First-principles data

optB86b-vdW predicts that a 6-layer stack of BN in Ab Bc Ca Ab Ca Bc stacking (stacking order: bottom → top, anions: uppercase) (remark: not checked against measurements) has a spacing between the facing atomic planes of layers 1 and 2 (from the bottom) of 3.258 Å, a spacing between the facing atomic planes of layers 2 and 3 (from the bottom) of 3.250 Å, a spacing between the facing atomic planes of layers 3 and 4 (from the bottom) of 3.248 Å, a spacing between the facing atomic planes of layers 4 and 5 (from the bottom) of 3.249 Å and a spacing between the facing atomic planes of layers 5 and 6 (from the bottom) of 3.258 Å.